First-principles data

formula	space group	case	theory	remark	result	experimental value
TaCrP	P-62m, No. 189	-	LDA (VWN)	-	electronic DOS in a window of about ±0.4 eV centered on the Fermi energy 0.784 states/eV per atom; maximum local spin moment 0.010 Bohr magnetons	-
RhPd4Zn5	P4/mmm, No. 123	Cd_Zn (site 1 of 3), sublattice concentration 1/20	r2SCAN	-	electronic DOS in a window of about ±0.4 eV centered on the Fermi energy 0.268 states/eV per atom	-
tetragonal SnTiO3	-	-	rVV10	-	E_f -2.50 eV atom⁻¹	-
CrTe2I	C2/m	sheet, 2 layers	HSE06+D3(BJ)	-	maximum local spin moment 3.432 Bohr magnetons	-
Co3Si(311) surface	Pm-3m, No. 221	10.4 Å thick film	r2SCAN	doubtful: the cells may differ in a second way, such as a distortion that only some of them made, so their differences needn't come from the stated change	magnetization M 1.00 μB/atom	-
AcCuF6	R-3m	(11-20) surface, 7.1 Å film	HSE06	-	mean NN distance 1.981 Å; vertical distance between the film's topmost and bottommost nuclei 6.162 Å; minimum atomic pair distance r_min 1.869 Å	-
HfWTi2O8	C2/m, No. 12	W_Ti (q = 0), 36 atoms per supercell	HSE06	-	electronic DOS in a window of about ±0.4 eV centered on the Fermi energy 0.115 states/eV per atom; DOS spin polarization near EF 99.12 %; net μ_spin per cell 8 Bohr magnetons; maximum local spin moment 0.914 Bohr magnetons	-
Hf5ZrN4O6	Cm	-	r2SCAN	-	E_f -2.95 eV atom⁻¹	-
MgO	Fm-3m	-	HSE06+BSE	-	power reflection coefficient at 589 nm 8.103 %; refractive index n (λ = 589 nm) 1.796	refractive index 1.74 (periclase, visible light)
NbMo6(0001) surface	R-3m, No. 166	19.1 Å thick film	PBEsol	-	work function 4.13 eV	-
MgRhCuSn	F-43m, No. 216	In_Sn, doped with 25% indium	r2SCAN	doubtful	electronic DOS in a window of about ±0.4 eV centered on the Fermi energy 0.372 states/eV per atom	-
scheelite holmium orthovanadate	-	-	HSE12s	-	maximum local spin moment 3.952 Bohr magnetons	-
KAuCdS2	P2/c, No. 13	P_S, sublattice concentration 1/12	HSE06	-	computed largest Eg near the Fermi energy 1.522 eV; computed ε(lowest unoccupied) − ε(highest occupied) 1.289 eV; net μ_spin per cell 1 Bohr magnetons; maximum local spin moment 0.339 Bohr magnetons	-
ZrSn2O6	P-31m, No. 162	v_Sn (q = 0), 27 atoms per supercell	r2SCAN+D3(BJ)	-	net μ_spin per cell 4 Bohr magnetons; maximum local spin moment 0.487 Bohr magnetons	-
SnGe7Se8	Pm	-	LDA	-	computed largest Eg near the Fermi energy 0.322 eV; computed ε(lowest unoccupied) − ε(highest occupied) 0.322 eV	-
ScRhCu4	F-43m	-	WC	-	electronic DOS in a window of about ±0.4 eV centered on the Fermi energy 0.619 states/eV per atom	-
CaZrP2	-	thin film exposing the (11-20) face, ~9 Å thick, indexed on the ordered crystal's axes, outermost Ca replaced by Ba	BEEF-vdW	-	E_vac − E_CBM 3.41 eV	-
Sr2LaRh4Sb3	C222, No. 21	Co_Rh (site 1 of 3), sublattice concentration 1/12	r2SCAN	doubtful: it includes the strain energy of another functional's geometry	energy of substitution 0.97 eV	-
aluminum nitride (AlN)	Fm-3m, No. 225	Mo_Al, sublattice concentration 1/27	PET-OMat-S (machine-learned potential)	-	energy of substitution 4.06 eV	-
TiCl2	Fmm2	Zr substituting for Ti, 1 in 12	r2SCAN+D3(BJ)	-	lattice constant a 3.264 Å; lattice parameter b 12.61 Å; length of lattice vector c 5.634 Å; mean distance between the dopant and its 6 nearest neighbours 2.539 Å; relative variation of the volume per atom 1.179 %	-
Ti3AlO(110) surface	Cmcm, No. 63	11.6 Å thick film	PBEsol	-	surface energy γ 2.31 J/m2	-
Pb2SiGeO6	Fm-3m	-	r2SCAN	-	transverse acoustic velocity vT in polycrystalline form 3.644 km s⁻¹; ΘD (elastic) 545.4 K	-
WMoCuAl5	P4/mmm, No. 123	W_Mo (q = 0), 32 atoms per supercell	r2SCAN	-	average displacement of first-nearest-neighbor atoms away from the defect site -0.001 Å; largest displacement of a host atom 0.005 Å	-
hafnium germanate (HfGeO4)	I41/a, No. 88	Re_Hf, sublattice concentration 1/10	r2SCAN	doubtful: two programs disagree under PBEsol	energy of substitution 9.49 eV	-